Crystal & Space group & Case & Theory & Remark & Result \\
\hline
Si$_{3}$H$_{8}$(a) + Br(a) → SiH$_{3}$SiH$_{2}$SiH$_{2}$(a) + HBr(a) reaction on the Si-terminated (10$\bar{1}$1) slab of hexagonal MoSi$_{2}$ & - & - & harmonic transition-state theory on RPBE//rev-vdW-DF2 & a bond is so stretched that an adsorbate may be little more than its pieces & log₁₀(k_−1/s⁻¹), reverse step, per site with θ = 1 for each reacting adsorbate, T = 300 °C 1.7 \\
gas-phase ligand-exchange reaction TiH(CH$_{3}$)Cl$_{2}$ + SiH$_{4}$ → TiH$_{2}$(CH$_{3}$)Cl + SiH$_{3}$Cl & - & - & PW6B95-D3(BJ)//ωB97X-D3(BJ) & not checked against measurements; the saddle lies below the separated products & enthalpic barrier at 298 K from infinitely separated reactants along the singlet reaction path 96.8 kJ/mol \\
titanium & P6$_{3}$/mmc & freestanding 0.58-nm-diameter nanowire oriented along the [0001] direction, 7 atoms per repeat & DFT-r2SCAN & partly reconstructed from the ideal cut; magnetic here, unlike the bulk, perhaps spuriously & mean relative bond-length change Δd/d$_{0}$ on relaxing the ideal bulk-truncated structure -3.2 %; maximum internuclear distance across the wire 4.4 Å \\
orthorhombic antipolar HfO$_{2}$ (space group No. 61, Pbca) containing gadolinium on 6.25% of its cation sites and charge-balancing oxygen vacancies on 1.56% of its O sites & - & clamped to the polar phase's (111) plane at -3% biaxial strain, in its own lowest orientation, one quasi-random Hf30Gd2O63 cell & r2SCAN+rVV10 & - & average effective coordination number of Gd 6.8; average first-shell bond length of Gd 2.288 Å; average effective coordination number of Hf 6.6; average first-shell bond length of Hf 2.106 Å; average effective coordination number of O 3.4; average first-shell bond length of O 2.111 Å \\
single W adatom on Sb-substituted Cu(111) (Sb in 1/4 of the top layer) & - & - & DFT-PBEsol & the same calculation in r2SCAN+rVV10 missed its lab check on metal adatoms; the adatom is metastable, as it's lower once it enters or rearranges the surface; functionals disagree on its spin; the added element's arrangement is assumed & ΔE$_{ads}$ from the free atom (negative = exothermic) -4.154 eV \\
single Co atom on freestanding 1T-PtS$_{2}$ monolayer with two S vacancies at nearest sites on opposite faces & - & - & r2SCAN+rVV10 & not checked against measurements; the empty opening is metastable; assumes that the spin changes freely; leaving the opening costs more & energy barrier for passing through the monolayer from the landing site 0.68 eV \\
amorphous GaZnO_x (Ga/Zn = 1/1) & - & O atom (bonded to 1 Ga and 3 Zn; 3.13 Å from the defect) at an O vacancy (charge 0; the missing O was bonded to 1 Ga and 3 Zn; nearest metals Zn at 1.5 Å, Zn at 1.6 Å, Zn at 1.9 Å, Ga at 1.9 Å and Zn at 3.7 Å) & DFT-r2SCAN & not checked against measurements; a learned potential made the glass; with the core hole its sign may differ & initial-state oxygen 1s core-electron binding energy minus its mean value in the film without defects 0.09 eV; initial-state O 1s core-level binding energy shift relative to the same atom in the defect-free structure 0.03 eV \\
regular As-As bond with added H and OH near the interface of Al2O3 on As-terminated In0.5Ga0.5As(001) & - & 1.2 Å into the In0.5Ga0.5As from interface 1, the upper As-terminated (001) face of In0.5Ga0.5As against Al2O3 & DFT-HSE06 & one site in one model; a lower structure may be missing; includes a wider rearrangement of the stack; not checked against measurements & binding energy (positive if bound) relative to a free H atom and a free OH radical (charge 0 before and after) 6.37 eV; binding energy (positive if bound) relative to a free H atom and a free OH radical (Fermi level at the VBM of In0.5Ga0.5As) 6.37 eV; binding energy (positive if bound) relative to a free H atom and a free OH radical (Fermi level at mid-gap of In0.5Ga0.5As) 6.37 eV; binding energy (positive if bound) relative to a free H atom and a free OH radical (Fermi level at the CBM of In0.5Ga0.5As) 6.37 eV \\
O-transfer step from adsorbed CH$_{2}$CH(CH$_{2}$)O to the Pt(111) surface, CH$_{2}$CH(CH$_{2}$)O* → CH$_{2}$CHCH$_{2}$* + O* & - & - & RPBE//rev-vdW-DF2 & not checked against measurements & reaction energy at infinite separation of the adsorbed species -0.14 eV \\
elementary step CH$_{3}$CCHC* → CH$_{2}$CCHC* + H* at the Al/Ru-terminated (110) surface of RuAl & - & - & harmonic transition-state theory on optB88-vdW//rev-vdW-DF2 & the same calculation in rev-vdW-DF2 missed its lab check on barriers & log10 k$_{fwd}$ (s⁻¹) at 200 °C 9.1; log10 k$_{fwd}$ (s⁻¹) at 300 °C 9.7; log10 k$_{fwd}$ (s⁻¹) at 400 °C 10.1; log₁₀(k_−1/s⁻¹), reverse step, per site with θ = 1 for each reacting adsorbate, T = 300 °C 8.2 \\
alpha-quartz germanium oxide & P3$_{1}$21 & N$_{O}$ defect, net spin 1 μB at charge +2 and 2 μB at charge +1, in a metastable form at charge +1 & DFT-HSE06 & it has rearranged away from the named sites; the same atoms are lower as another defect; a lower electronic state was found; such values missed their lab check & spectral width of the emission at T = 0 K (h⁺ capture, initial q = +1) 0.46 eV \\
fluorinated monoclinic HfO2(001), with 7.6 bridging F per nm² & - & C atom (bonded to H, O and 2 C) of intact adsorbed iPrOH, coverage 0.95 per nm² & HSE06 ΔSCF on r2SCAN+rVV10 geometries & its lab check passed, but had no case like this; one of several forms of this termination; the surface is metastable, as it has a lower form & C 1s BE (vs. E$_{vac}$ of the adsorbate-free surface, one-point calibration to experiment) 292.49 eV \\
CuAu-ordered Ga$_{0.5}$Al$_{0.5}$As & P$\bar{4}$m2 & S$_{As}$ defect, an ordered alloy & DD-RSH-CAM & a less sure level; may be too deep; this method missed its lab check & E$_{c}$ − ε(1+/0) 0.19 eV \\
gas-phase BCl$_{3}$ + GeH$_{2}$ → BCl$_{2}$GeH$_{2}$Cl insertion intermediate & - & singlet, with both the old and the new bonds, off the path & ωB97X-D3(BJ) & - & boron–chlorine distance for the bond that the reaction cleaves 1.94 Å; Mayer bond order of the reaction's scissile B–Cl bond 0.84; B-Ge internuclear distance for the bond formed in going from reactants to products 2.56 Å; MBO(B–Ge) for the bond formed during the reaction 0.19; Ge-Cl internuclear distance for the bond formed in going from reactants to products 2.38 Å; MBO(Ge–Cl) for the bond formed during the reaction 0.56 \\
4H-carborundum & - & B$_{C}$-Cl$_{C}$ associate, 4H polytype, charge +1, spin 1/2, on the hexagonal site of C and the quasi-cubic site of C, about Cs symmetry, nucleus: Si with 3 C at 1.83 to 1.84 Å, 1 Cl at 2.49 Å and 3 Si at 2.61 to 2.62 Å, with the most spin & DFT-HSE06 & the isotropic part lacks core polarization & ²⁹Si isotropic hf coupling (A$_{xx}$ + A$_{yy}$ + A$_{zz}$)/3 -165 MHz; silicon-29 dipolar hyperfine coupling constant (A∥ − A$_{iso}$)/2 -48.2 MHz \\
amorphous 1:4:1 indium-gallium-zinc oxide & - & nearest metal to an H on metal at interstitial H (charge -1) & LAK on r2SCAN geometries & such values missed their lab check; a learned potential made the glass; some sites include a lasting rearrangement of the glass; most sites probably have a lower form & ⁶⁷Zn QCC magnitude (C_Q), avg. of 5 sites where the metal is Zn 24.8 MHz; ⁶⁷Zn C_Q magnitude (min of 5 Zn sites) 15.6 MHz; greatest magnitude of C_Q = e²qQ/h for ⁶⁷Zn among 5 sites where the species is Zn 30.7 MHz; variability (1 SD) in the magnitude of the ⁶⁷Zn QCC (C_Q) across 5 Zn-occupied sites 5.8 MHz; mean absolute ⁷¹Ga quadrupolar coupling constant C_Q over 21 sites where that atom is Ga 19.4 MHz; minimum absolute ⁷¹Ga quadrupolar coupling constant C_Q among 21 sites where that atom is Ga 5.7 MHz \\